First-principles data

Rh8Ni6SnGe [Cmmm] by DFT-PBEsol -> energy of mixing from Rh4Ni3Ge and Rh4Ni3Sn in the I4/mmm structure 9.617 meV/atom, Poisson's ratio (Hill average) 0.332, longitudinal speed of sound in a polycrystal 5.659 km/s, transverse speed of sound in a polycrystal 2.839 km/s, elastic Debye temperature 405.7 K